{"compound": "monoclinic Bi₃MoO₇", "space_group": "C2, #5", "method": "r²SCAN+U", "remark": "has imaginary modes; without LO-TO splitting", "highest Γ-point phonon frequency [cm^-1]": 774}